Calculated properties

Ta5Ni (C2/m) was studied in r²SCAN, where its average DOS within approximately ±0.2 eV of the Fermi level equals 0.832 states/eV per atom.